{"formula": "SiCl3 adsorbed on Si-terminated C54-TiSi2(111) precovered with 8.8 Si per nm²", "case": "1.36 nm² cell", "xc": "rev-vdW-DF2", "shortest bond from adsorbate Si to surface Si [Å]": 2.32, "length of the Cl–Si bond in the adsorbed state [Å]": 2.06}